DFT results

Crystal, System, Functional, Remark, Result
the gas-phase dissociative ionization e⁻ + TeH(SH) → TeH + SH⁺ + 2 e⁻, -, CCSD(T)//ωB97X-D3(BJ), not checked against measurements, 0 K thermochemical threshold energy 12.41 eV
low-density a-InGaZnO4 (ρ = 5.53 g/cm³), "Ga atom (neighbours O at 1.81, 1.84, 1.86 and 1.87 Å; nearest metal Zn at 2.88 Å), defect-free, quenched sample 4", r2SCAN ΔSCF, not checked against measurements; a learned potential made the glass, Ga 2p core-level binding energy shift relative to the Ga average in the defect-free film -0.33 eV
"MeOH adsorbed on Si0.5Ge0.5(100), with OH on each dimer's Si and H on its Ge, on alternate sides of the row", "coverage 0.82 per nm², intact", rev-vdW-DF2//r2SCAN+rVV10, not checked against measurements; one random arrangement of the alloy, adsorption energy (negative if bound) -0.69 eV
cyclo-CCHCHCHCHCH adsorbed on Rh(111), -, optB88-vdW//rev-vdW-DF2, the same calculation in rev-vdW-DF2 missed its lab check, E_form using CH4 gas and H2 gas as references 5.25 eV
a bilayer of α-In2Se3 (fourfold side down) on α-In2Se3 (fourfold side up) in AcBbA BaAcB stacking, "sites lettered from the bottom, anions in capitals", DFT (LDA), not checked against measurements, vertical separation between the closest atomic planes of neighboring layers 2.956 Å; frequency of the shearing vibration between rigid layers 11.6 cm⁻¹; wavenumber of the rigid-layer breathing mode 23.2 cm⁻¹
OH-functionalized 4H-SiC(0001) with one group on each top-layer Si atom, "reaction O-H* + MoCl5 → O-MoCl4* + HCl, 0.98 nm² cell", r2SCAN+rVV10, this method missed its lab check on barriers; a higher saddle may lie on the way; on the hexagonally stacked one of this polytype's two terraces, activation barrier relative to the adsorbed state 0.77 eV; TS energy relative to separated reactants 0.28 eV
hydrogen-terminated Si(001) 2×1 surface, "band of the rock of SiH2 bonded to two Si (the higher in wavenumber of 2 such; one mode per cell) at the reacting site before the step H* + H* → H2(g) (with one atom from each of two neighbouring top atoms that aren't dimerised (SiH-H and SiH-H); each site atom also has an outer H), 2.4 nm² cell", DFT-PBEsol, "not checked against measurements; less sure, as it couples to atoms that were held; rough, from few k-points", in-plane infrared intensity I_x + I_y per cell 0.0 km/mol
gas-phase dissociation Si(OH)(OEt)⁺ → Si(OEt)⁺ + OH, -, ωB97M-V//ωB97X-D3(BJ), not checked against measurements, reaction energy for dissociation at 0 K 2.59 eV
the reaction Ti(CH3)* → Ti(CH2)* + H* on Si-terminated C54-TiSi2(111), -, optB88-vdW//rev-vdW-DF2, "the same calculation in rev-vdW-DF2 missed its lab check; the barrier may be too low, as DFT didn't follow the whole path", activation energy from the adsorbed reactant 1.28 eV
isolated neutral Sb–Re diatomic system, "lowest electronic state found, spin-unrestricted", scalar-relativistic r2SCAN, "spin-contaminated, so the true ground state's may differ", number of spin-up minus spin-down electrons with the atoms 0.45 Å apart 0.00; number of spin-up minus spin-down electrons with the atoms 1.8 Å apart 0.00; number of spin-up minus spin-down electrons with the atoms 2.2 Å apart 2; number of spin-up minus spin-down electrons with the atoms 2.4 Å apart 4
beta-silicon nitride, "P at the N position (P_N), charge +1, spin 1/2, on the N site with 3 Si at a mean 1.73 Å, about C3h symmetry, nucleus: N with 3 Si at 1.71 to 1.74 Å, 2.99 Å from the atom with the most spin, mean of 6 alike", DFT-HSE06, this charge is never the stable one, isotropic hyperfine parameter A_iso of ¹⁴N 1.49 MHz; dipolar hyperfine coupling T of ¹⁴N (A∥ = A_iso + 2T) 0.73 MHz; ¹⁴N nuclear quadrupole coupling constant -2.16 MHz; quadrupole asymmetry parameter 0.26; atomic spin population (Voronoi partitioning) 0.011 electrons; spin-up minus spin-down s occupation in the atom's PAW sphere 0.001 electrons
amorphous In-Ga-Zn-O (In:Ga:Zn = 1:1:2), hydroxyl's O at an O vacancy holding two H (charge +2), LAK on r2SCAN geometries, such values missed their lab check; a learned potential made the glass; some sites include a lasting rearrangement of the glass, mean absolute nuclear quadrupole coupling constant C_Q of oxygen-17 across 5 sites 5.42 MHz; minimum magnitude of the ¹⁷O quadrupolar coupling constant C_Q over 5 sites 4.22 MHz; highest absolute value of C_Q(¹⁷O) across 5 sites 6.57 MHz; 1σ scatter of absolute ¹⁷O C_Q values over 5 sites 0.87 MHz
gaseous NiMe2(cod), "cod: 1,5-cyclooctadiene", ωB97M-V//PBE0-D3(BJ), -, spin multiplicity 2S+1 of the electronic ground state 1
amorphous HfO2 with 6.7 OH per nm², "reaction O-H* + HfCl4 → O-HfCl3* + HCl at a full inhibitor layer of butanethiol (bound by BuSH + OH* → C4H9S* + H2O; 3.3 per nm²), 1.19 nm² cell", rev-vdW-DF2//r2SCAN+rVV10, not checked against measurements; one patch of a glass that a learned potential made, reaction energy from the separated reactants to the separated products -0.50 eV
bare Mo(110), "MoO2Cl2 adsorbed on a full inhibitor layer of 1-hexyne (bound by BuCCH → C6H9* + ½ H2; 5.9 per nm²), less one molecule per cell,, 1.54 nm² cell", transition-state theory on optB88-vdW//r2SCAN+rVV10, not checked against measurements; it binds more strongly between the inhibitors; with estimated vibrations, Arrhenius activation energy of molecular desorption at 400 °C 0.58 eV; log10 of the molecular desorption rate constant in s⁻¹ at 250 °C 10.8; log10 of the molecular desorption rate constant in s⁻¹ at 400 °C 12.1; log10 of the molecular desorption rate constant in s⁻¹ at 550 °C 12.9
NH3 + O → NH2 + OH reaction with all species adsorbed on N/Ti-terminated TiN(100), -, RPBE//rev-vdW-DF2, not checked against measurements, "energy change of the surface reaction, each species adsorbed on its own 0.26 eV"